Calculated properties

When Ba3Zr2MoO9 (#12) is calculated with r2SCAN+U, the effective hole mass along a direction 40° from the a axis is 1.8 m_0, the hole effective mass along [010] is 7.8 m_0 and the m_h* (40° from c*) is 10 m_0. We ran DFT-r2SCAN on ScNb(PO4)2(SO4) (#9) and found that its m_h* along c is 2.1 m_0, its hole effective mass along [010] is 10 m_0 and its hole effective mass along a* is 26 m_0. We ran DFT-r2SCAN on double perovskite Sr2SmNbO6 and found that its m_h at 3° to the (100) plane normal is 5.4 m_0, its hole effective mass along [010] is 6.6 m_0 and its m_h* (3° from c) is 6.8 m_0. When CsInPo2 (I4/mcm) is calculated with r2SCAN+rVV10, the m_h* (ab plane) is 0.84 m_0 and the m_h* along c is 0.90 m_0. When AcP3N6 (#72) is calculated with DFT-r2SCAN, the m_h* along c is 0.56 m_0, the hole effective mass along [010] is 1.5 m_0 and the m_h* (∥ a) is 19 m_0. When RbPt2S3 (#164) is calculated with r2SCAN+rVV10, the m_h* (ab plane) is 1.5 m_0 and the m_h* along c is 6.2 m_0. When NaCrTiS4 (#8) is calculated with DFT-r2SCAN, the m_h* along c is 0.36 m_0, the hole effective mass along [010] is 0.96 m_0 and the hole effective mass along a* is 36 m_0. We ran r2SCAN+U+rVV10 on Tl2NiBr5 (I4mm) and found that its m_h* (ab plane) is 0.32 m_0 and its m_h* along c is 1.4 m_0. When CsSc3F10 (Pmma) is calculated with DFT-r2SCAN, the m_h* along c is 1.6 m_0 and the hole effective mass along [010] is 13 m_0. We ran DFT-r2SCAN on CaCuScTeS2 (#63) and found that its m_h* (∥ a) is 0.18 m_0, its m_h* along c is 0.88 m_0 and its hole effective mass along [010] is 9.4 m_0. We ran r2SCAN+rVV10 on C14H10N6O4Zn (#9) and found that its m_h at 6° to the (100) plane normal is 33 m_0 and its m_h* (6° from c) is 44 m_0. We ran r2SCAN+rVV10 on Tl2InNpI6 (R3) and found that its m_h* (ab plane) is 0.78 m_0 and its m_h* along c is 1.7 m_0.